Computed values

acetylacetonate release MoO(acac)* → MoO* + acac* on molybdenum (321), acac: acetylacetonate
functional: optB88-vdW//rev-vdW-DF2
remark: the same calculation in rev-vdW-DF2 missed its lab check; the barrier may be far too high, as the path may not begin at the reactant's lowest pose; no saddle, as the path falls straight to the products
energy barrier of the proposed pathway from the adsorbed reactant: 1.30 eV

β-ZrF4(100), reaction Zr(C2H5)* + 3 F* → Zr vacancy + ZrF3(C2H5)(g) at a top Zr atom (originally bonded to 6 F), 1.54 nm² cell
functional: rev-vdW-DF2//r2SCAN+rVV10
remark: not checked against measurements
energy to desorb the etch product: 2.80 eV

melt-quenched amorphous InGaZnO4 (quench rate 3 K/ps), O atom (bonded to 3 In; 2.97 Å from the defect) at an O vacancy holding one H (charge +1; as H on metal; the missing O was bonded to 3 In and 1 Zn; nearest metals Zn at 2.0 Å, In at 2.0 Å, In at 2.7 Å, In at 3.1 Å and Ga at 3.3 Å)
functional: LAK on r2SCAN geometries
remark: such values missed their lab check; a learned potential made the glass
C_Q(¹⁷O): 3.48 MHz

Si, N_i center
functional: r²SCAN
remark: the spin is unsure; a lower state may be missing
number of unpaired electrons (q = +1): 0.0
number of unpaired electrons (q = 0): 1
number of unpaired electrons (q = -1): 0.0
m_loc(N), q = 0, PAW-sphere projection: 0.02 Bohr magnetons

RP-structured Sr5Ti4O13, (001) film at 0% biaxial strain, space group Ccc2
functional: GGA-PBEsol
remark: not checked against measurements
lowest zone-center optical phonon frequency of the 44-atom cell without LO-TO splitting: 22 cm^-1
ω_max(Γ) (optical modes, 44-atom cell, no LO-TO splitting): 817 cm^-1

single Sr atom on freestanding pristine monolayer 1T-PtSe2, as-landed position, N_sheet = 48 with PBC
functional: r2SCAN+rVV10
highest occupied molecular orbital (HOMO) energy with respect to the vacuum on the atom's side of the sheet: -3.87 eV
E_LUMO vs. vacuum level on the side with the atom: -3.38 eV

bixbyite In2O3 [Ia-3], Ga on In's site, charge +1, spin 1/2, on the In site with 6 O at a mean 2.18 Å, about C1 symmetry, nucleus: O with 1 Ga at 2.13 Å and 2 In at 2.23 to 2.34 Å, with the most spin
functional: HSE
oxygen-17 hyperfine interaction tensor eigenvalue closest to zero: 69.4 MHz
¹⁷O A-tensor eigenvalue of intermediate magnitude: 70.2 MHz
principal component of A(¹⁷O) with the largest absolute value: -269 MHz
core spin-polarisation contribution to A_iso(¹⁷O): 98.3 MHz

reaction ZnFBr(g) → ZnF(g) + Br(g)
functional: B2GP-PLYP-D3(BJ)//ωB97X-D3(BJ)
remark: not checked against measurements
bond dissociation energy D_0: 3.79 eV

clean ruthenium (0001) surface, reaction Ru(EtCp)2 → C14H17Ru* + H* (by C-H scission; Ru(EtCp)2 = bis(ethylcyclopentadienyl)ruthenium), surface cell area 1.01 nm²
functional: RPBE//r2SCAN+rVV10
remark: r2SCAN+rVV10 missed its lab check on barriers; a higher saddle may lie on the way; crowded by its periodic images
transition-state energy relative to the separated reactants: 1.49 eV

V_O in a-Ga2O3, structure 8, 180 atoms per cell
functional: r2SCAN + transition-state theory
remark: a learned potential made the glass; not checked against measurements
log10 defect diffusivity (cm²/s), 100 °C, EF at conduction band minimum, trapping at q = 0: -31.3
log10 defect diffusivity (cm²/s), 200 °C, EF at conduction band minimum, trapping at q = 0: -24.9
log10 defect diffusivity (cm²/s), 300 °C, EF at conduction band minimum, trapping at q = 0: -20.8
log10 defect diffusivity (cm²/s), 400 °C, EF at conduction band minimum, trapping at q = 0: -17.9

a 4-atom Ir cluster on a free monolayer of MoS2, with one top S in 16 missing, unreacted with the surface
functional: GGA-PBEsol
remark: the same calculation in r2SCAN+rVV10 missed its lab check
energy of the heaped or upright form less the flat-lying form: -1.35 eV

amorphous Ta2O5 with 4.7 OH/nm², reaction C5H13O2Si* + H* → C3H8 + C2H6O2Si* at a full inhibitor layer of trimethoxy(propyl)silane (bound by Si(nPr)(OMe)3 + H* → SiC5H13O2* + CH4O; 1.6 per nm²), surface cell area 1.27 nm²
functional: transition-state theory on r2SCAN+rVV10
remark: this method missed its lab check on layers' densities and losses; one patch of a glass that a learned potential made; the loss may only thin the layer; the slab has a lower form; with estimated vibrations
log10(net TOF / s⁻¹) at 150 °C, without competing reactions: -7.8
log10(net TOF / s⁻¹) at 250 °C, without competing reactions: -3.7
log10(net TOF / s⁻¹) at 350 °C, without competing reactions: -1.0
log10(net TOF / s⁻¹) at 450 °C, without competing reactions: 1.0

originally bare (10-10) face of wurtzite-type ZnO after uptake of 6.0 HF molecules per square nanometer, 1.34 nm² supercell
functional: r2SCAN+rVV10
remark: a rebuilt layer, which a real surface needn't reach; from a provisional projection
average ICOHP of the F-Zn bonds for added F coordinated to 1 Zn: -1.83 eV
mean ICOBI per F–Zn bond, added F with 1 Zn neighbors: 0.21

gas-phase ion-pair production with cation rearrangement (e⁻ + MnOBr2 → MnOBr⁺ + Br⁻ + e⁻)
functional: CCSD(T)//ωB97X-D3(BJ)
remark: not checked against measurements; some of this molecule's thresholds have a large triples correction; spin-contaminated
thermodynamic threshold energy at 0 K: 8.59 eV

reaction cyclo[CH(SiH2)CHCHCHCH]* → (Cp)* + SiH2* on Ni/Si-terminated NiSi(010) (axes b < a < c)
functional: RPBE//rev-vdW-DF2
activation energy (Ea) relative to the adsorbed reactant state: 0.62 eV

surface reaction AlI3_ads → AlI2_ads + I_ads on RhAl(110), Al/Rh termination
functional: rev-vdW-DF2
remark: this method puts whole depositions too far uphill; a pose with a barely broken bond is lower
reaction energy at infinite separation of the adsorbed species: -0.28 eV